Simulation summary

Calculations on Mg-site B next to Mg-site Ti (B_Mg–Ti_Mg) in MgO (magnesium oxide) (Fm-3m, cubic) (charge -1, spin 1, about Cs symmetry, nucleus: Mg with 6 O at 1.96 to 2.14 Å, 6.64 Å from the atom with the most spin) with HSE (remark: the isotropic part lacks core polarization) yield a principal value of A(²⁵Mg) with the lowest magnitude of -1.19 MHz, an intermediate-magnitude principal value of the ²⁵Mg hyperfine tensor of -1.20 MHz and a magnesium-25 hyperfine interaction along the principal axis of strongest coupling of -1.51 MHz.